DFT results

Crystal & Space group & System & Functional & Phonon-limited resistivity at 300 K [μΩ cm] & observed \\
\hline
W3Ta2 & R-3m & - & PBEsol & 4.9 & Ta0.4W0.6 (alloy, Im-3m): resistivity = 22.5 μΩ cm (polycrystal, powder metallurgy, read from smoothed curve) \\
hexagonal WC & - & under biaxial strain of +1% in the (0001) plane & PBEsol & 11.9 & unstrained WC (P-6m2): resistivity = 19 μΩ cm \\
Ag & Fm-3m & at 5 GPa & r²SCAN & 1.5 & Ag (Fm-3m) at ambient pressure: resistivity = 1.59 μΩ cm (DC) \\
beta′-CuZn & - & - & r²SCAN & 4.0 & resistivity = 5 μΩ cm \\